{"compound": "CoPd3Si8(111) surface", "space_group": "#221", "system": "NM calculation", "method": "GGA-PBEsol", "work function Φ [eV]": 4.8}